Simulation summary

crystal & space group & method & result \\
\hline
Cu2AuF6 & C2/c, no. 15 & r2SCAN+U & principal EFG component V_zz at the Cu site -16.6 ×10²¹ V/m²; (V_xx − V_yy)/V_zz at the Cu site 0.04; Cu NQCC (absolute value) 88.3 MHz; highest nuclear quadrupole resonance frequency of copper 44.2 MHz \\
Ti3Bi & Pm-3n, no. 223 & DFT (r2SCAN) & principal EFG component V_zz at the Ti site -2.03 ×10²¹ V/m²; (V_xx − V_yy)/V_zz at the Ti site 0.00; Ti NQCC (absolute value) 12.1 MHz; highest nuclear quadrupole resonance frequency of titanium 2.60 MHz; principal EFG component V_zz at the Bi site 0.00 ×10²¹ V/m² \\
Li2ZrCl6 & P-31c, no. 163 & r2SCAN+rVV10 & principal EFG component V_zz at the Zr site 1.34 ×10²¹ V/m²; (V_xx − V_yy)/V_zz at the Zr site 0.00; Zr NQCC (absolute value) 5.69 MHz; highest nuclear quadrupole resonance frequency of zirconium 1.71 MHz; principal EFG component V_zz at the Cl site 4.13 ×10²¹ V/m²; (V_xx − V_yy)/V_zz at the Cl site 0.12 \\
CaPdCu2Ga4 & R-3m & DFT (r2SCAN) & principal EFG component V_zz at the Ca site -0.20 ×10²¹ V/m²; (V_xx − V_yy)/V_zz at the Ca site 0.00; Ca NQCC (absolute value) 0.200 MHz; highest nuclear quadrupole resonance frequency of calcium 0.043 MHz; principal EFG component V_zz at the Pd site -2.82 ×10²¹ V/m²; (V_xx − V_yy)/V_zz at the Pd site 0.00 \\
TaGa2 & I41/amd, no. 141 & DFT (r2SCAN) & principal EFG component V_zz at the Ta site 1.94 ×10²¹ V/m²; (V_xx − V_yy)/V_zz at the Ta site 0.89; Ta NQCC (absolute value) 149 MHz; highest nuclear quadrupole resonance frequency of tantalum 29.2 MHz \\
CaAgSb & P63mc, no. 186 & r2SCAN+rVV10 & principal EFG component V_zz at the Sb site -0.87 ×10²¹ V/m²; (V_xx − V_yy)/V_zz at the Sb site 0.00; Sb NQCC (absolute value) 11.4 MHz; highest nuclear quadrupole resonance frequency of antimony 3.41 MHz \\
CaPtF6 & C2/m, no. 12 & DFT (r2SCAN) & principal EFG component V_zz at the Ca site 0.51 ×10²¹ V/m²; (V_xx − V_yy)/V_zz at the Ca site 0.30; Ca NQCC (absolute value) 0.503 MHz; highest nuclear quadrupole resonance frequency of calcium 0.107 MHz \\
CeNiGe & P63/mmc & DFT (r2SCAN) & principal EFG component V_zz at the Ni site 6.59 ×10²¹ V/m²; (V_xx − V_yy)/V_zz at the Ni site 0.01; Ni NQCC (absolute value) 25.8 MHz; highest nuclear quadrupole resonance frequency of nickel 12.9 MHz; principal EFG component V_zz at the Ge site 2.12 ×10²¹ V/m²; (V_xx − V_yy)/V_zz at the Ge site 0.08 \\
Y2NiGe & P21/m & DFT (r2SCAN) & principal EFG component V_zz at the Ni site 7.72 ×10²¹ V/m²; (V_xx − V_yy)/V_zz at the Ni site 0.11; Ni NQCC (absolute value) 30.2 MHz; highest nuclear quadrupole resonance frequency of nickel 15.1 MHz; principal EFG component V_zz at the Ge site -2.39 ×10²¹ V/m²; (V_xx − V_yy)/V_zz at the Ge site 0.38 \\
Bi2CuTiO6 & P21/c, no. 14 & r2SCAN+U & principal EFG component V_zz at the Bi site 15.7 ×10²¹ V/m²; (V_xx − V_yy)/V_zz at the Bi site 0.76; Bi NQCC (absolute value) 160 MHz; highest nuclear quadrupole resonance frequency of bismuth 25.4 MHz; principal EFG component V_zz at the Cu site -18.1 ×10²¹ V/m²; (V_xx − V_yy)/V_zz at the Cu site 0.10 \\
LuBi3O6 & R-3, no. 148 & DFT (r2SCAN) & principal EFG component V_zz at the Bi site 36.5 ×10²¹ V/m²; (V_xx − V_yy)/V_zz at the Bi site 0.95; Bi NQCC (absolute value) 372 MHz; highest nuclear quadrupole resonance frequency of bismuth 57.2 MHz \\
GeSeS & Pmm2, no. 25 & r2SCAN+rVV10 & principal EFG component V_zz at the S site -19.8 ×10²¹ V/m²; (V_xx − V_yy)/V_zz at the S site 0.50; S NQCC (absolute value) 33.2 MHz; highest nuclear quadrupole resonance frequency of sulfur 17.3 MHz \\
FrPH4 & Cmcm, no. 63 & DFT (r2SCAN) & principal EFG component V_zz at the Fr site -20.0 ×10²¹ V/m²; (V_xx − V_yy)/V_zz at the Fr site 0.12; principal EFG component V_zz at the P site -12.8 ×10²¹ V/m²; (V_xx − V_yy)/V_zz at the P site 0.77 \\
Pb5Bi2Se8 & P-3m1 & r2SCAN+rVV10 & principal EFG component V_zz at the Bi site 0.32 ×10²¹ V/m²; (V_xx − V_yy)/V_zz at the Bi site 0.00; Bi NQCC (absolute value) 3.30 MHz; highest nuclear quadrupole resonance frequency of bismuth 0.551 MHz \\
PdSnS3 & C2/m & r2SCAN+rVV10 & principal EFG component V_zz at the Sn site -1.08 ×10²¹ V/m²; (V_xx − V_yy)/V_zz at the Sn site 0.95 \\
ScZr2TaO & P4/mmm, no. 123 & DFT (r2SCAN) & principal EFG component V_zz at the O site -2.06 ×10²¹ V/m²; (V_xx − V_yy)/V_zz at the O site 0.00; O NQCC (absolute value) 1.28 MHz; highest nuclear quadrupole resonance frequency of oxygen 0.383 MHz \\